Computed values

PET-OMat-S (machine-learned potential) run on PdNiGe2 (space group #11) finished: incompressibility = 124 GPa
MACE-MPA-0 (machine-learned potential) run on YScGa2O6 (space group R3) finished: incompressibility = 162 GPa
r2SCAN+rVV10 run on Cs4Ag3AuO4 (space group #42) finished: incompressibility = 27 GPa
PET-OMat-S (machine-learned potential) run on Ni2GeSi (space group #31) finished: incompressibility = 148 GPa
PET-OMAD-S (machine-learned potential) run on Si3Ge3N8 (space group #166) finished: incompressibility = 269 GPa
PBEsol+D3 run on Hg2ZnTe2S (space group #8) finished: incompressibility = 66 GPa
MACE-MPA-0 (machine-learned potential) run on HfSnS4 (space group #74) finished: incompressibility = 42 GPa
MACE-MPA-0 (machine-learned potential) run on InGaO3 (space group #161) finished: incompressibility = 162 GPa
PBEsol run on FeRu (space group #123) finished: incompressibility = 327 GPa
PBE run on Sc3CuS3Se2 (space group #189) finished: incompressibility = 45 GPa
PBE run on Al4Sb3As (space group #215) finished: incompressibility = 53 GPa
PET-OMat-S (machine-learned potential) run on FeCo8Se3S5 (space group #107) finished: incompressibility = 122 GPa